{"formula": "BiSbCl8", "sg": "Pnma", "xc": "HSE06", "calculated direct band gap [eV]": 2.60}
{"formula": "LuCuO3", "sg": "Cmc2_1", "xc": "r2SCAN+U", "calculated direct band gap [eV]": 0.37}